DFT results

rock-salt ScN (space group Fm-3m), neutral Sc vacancy defect (Vac_{Sc}), supercell of 32 atoms, under scandium-rich conditions
functional: PBEsol
remark: doubtful: a missing or small moment may come from starting with too little spin, or none
defect formation energy: 9.70 eV

LaCu2Sb2S2O4 (space group I4/mmm), neutral Sb vacancy, 44-atom cell, from the pure elements
functional: r2SCAN+D3(BJ)
defect formation energy: 2.49 eV